formula & space group & method & ΔHf [eV per atom] & expt. \\
\hline
clinoenstatite (MgO3Si) & No. 14 & r²SCAN & -2.96 & formation enthalpy = -3.2005 eV/atom (clinoenstatite, 298 K) \\
orthorhombic InS2Sm4 & No. 63 & r²SCAN+rVV10 & -1.56 & - \\
K6CuSi2O8 & P-1 & r²SCAN+rVV10 & -2.23 & - \\
Sn2TeSe & R-3m & r²SCAN & -0.33 & - \\
monoclinic PbSe2Tl & No. 12 & r²SCAN+rVV10 & -0.45 & - \\
antiperovskite AlCSc3 & - & r²SCAN & -0.69 & - \\
hexagonal MnPd5 & No. 189 & r²SCAN & -0.23 & - \\
BaNi2As4 & Fddd & r²SCAN & -0.56 & - \\